Computed values

O replacing N (O_N) in gallium(III) nitride (space group No. 36) (1-in-16 doping, with +1.5% equibiaxial strain parallel to (11-20)) was studied in MACE-MPA-0 (machine-learned potential), where its substitution energy equals -1.93 eV.
Within DFT (PBEsol), Cs replacing Rb (Cs_Rb) in Mo3RbTe3 (space group No. 176) (1-in-4 replacement) is found to have a substitution energy of -0.12 eV.
Within PBE+D3(BJ), Zr substituting for Ta in TaSnSe4 (space group P-3m1) (1 in 4) (remark: doubtful) is found to have a substitution energy of -1.93 eV.
Within DFT (PBE), Ni replacing Fe (Ni_Fe) in sodium ferrite (space group No. 12) (1-in-8 replacement) (remark: doubtful) is found to have a substitution energy of 1.26 eV.
Within r2SCAN+rVV10, Ta replacing W (Ta_W) (site 2 of 2) in ordered W0.75Mo0.25O3 (space group No. 25) (1-in-6 replacement) (remark: doubtful: it includes the strain energy of another functional's geometry) is found to have a substitution energy of -0.71 eV.
Within RPBE, a substitutional Ru atom (Ru_Fe) in iron (space group No. 139) (1-in-32 replacement) (remark: doubtful: it includes the strain energy of another functional's geometry) is found to have a substitution energy of 0.20 eV.
As replacing S (As_S) (next to 3 Sc) in a sheet of Ge2S5Sc2 (1-in-20 replacement) was studied in DFT (PBEsol), where its substitution energy equals 3.16 eV.
Sb replacing Sn (Sb_Sn) in ordered Ge0.5SiSn0.5C (space group No. 119) (1-in-5 replacement) was studied in MACE-MPA-0 (machine-learned potential) (remark: doubtful: it relaxed to a cell whose proportions differ from the given one's by over 8%), where its substitution energy equals 1.01 eV.
Within DFT (PBEsol), B substituting for S in Ni2SeS (space group P3m1) (1 in 9) is found to have a substitution energy of 0.93 eV.
Within r2SCAN meta-GGA, Cl replacing P (Cl_P) in In2PTe (space group No. 166) (1-in-7 replacement) is found to have a substitution energy of -1.11 eV.
Within DFT (PBEsol), Sb replacing Ge (Sb_Ge) (next to 4 Ge) in ordered Si0.5Ge0.4Sn0.1 (space group No. 44) (1-in-20 replacement) (remark: doubtful: it includes the strain energy of another functional's geometry) is found to have a substitution energy of 0.79 eV.
Mo replacing Ti (Mo_Ti) in CrN3Ti2 (space group No. 164) (1-in-8 replacement) was studied in DFT (PBEsol), where its substitution energy equals 3.04 eV.
Within PET-MAD-S 1.6 (machine-learned potential), Rh replacing Cu (Rh_Cu) in Al3CuTi (space group No. 156) (1-in-6 replacement) is found to have a substitution energy of -1.39 eV.
Sb replacing Ru (Sb_Ru) in ruthenium(IV) oxide (space group No. 136) (1-in-8 replacement) was studied in revPBE (remark: doubtful: it includes the strain energy of another functional's geometry), where its substitution energy equals 0.47 eV.
Within r2SCAN+D3(BJ)-ATM, C replacing N (C_N) (site 1 of 2) in N4PSc5 (space group No. 166) (1-in-16 replacement) (remark: doubtful) is found to have a substitution energy of 2.87 eV.
Sb replacing Si (Sb_Si) in Si2TaTi (space group No. 71) (1-in-16 replacement) was studied in PET-MAD-S 1.6 (machine-learned potential), where its substitution energy equals 0.82 eV.